trigonal MoCu2Te4 (space group P3m1, no. 156), NM calculation
functional: r²SCAN+rVV10
density: 7.08 g/cm³
cohesive energy: 3.60 eV/atom
states at Fermi level: 0.238 per eV per atom